Computed values

compound, case, functional, remark, result
amorphous 5:1:3 indium-gallium-zinc oxide, "O atom (neighbours Ga at 1.87 Å (which has 4 O), Zn at 1.88 Å (3 O), Zn at 1.91 Å (4 O); 2.86 Å from the defect) at an O vacancy (charge +2; the missing O was bonded to 2 In and 2 Zn; nearest metals In at 2.4 Å, Zn at 2.5 Å, Zn at 2.5 Å, In at 2.7 Å and Zn at 3.0 Å), 1 eV broadening, energy scale calibrated to ZnO's measured peak", r2SCAN with a full core hole, not checked against measurements; a learned potential made the glass, "σ_peak (O K-edge absorption, 1st of 4 peaks) 0.87 Mb; O K-edge XAS peak cross-section (peak 2 of 4) 0.85 Mb; O K-edge XANES peak cross-section (peak 3 of 4) 0.55 Mb; O K-edge XAS intensity at the top of peak 4 of 4 (as a cross section) 0.43 Mb"
vitreous HfO2, "reaction Hf-O + H2 → Hf-H + H-O of one molecule with one Hf-O bond, at one 2.35 Å bond picked for a low transition state, with the attacked Hf bonded to 6 O, and the leaving O to 3 Hf at angles of 101° and 139° to the bond", rev-vdW-DF2 on r2SCAN+rVV10 geometries, "barely checked against measurements; a learned potential made the glass; probably about 0.2 eV too low, to judge by coupled cluster on molecules; the search is unsure in glasses with a metal", TS energy (relative to the isolated molecule and bare glass) 0.88 eV; activation energy relative to the molecule's lowest-energy state next to the bond 0.33 eV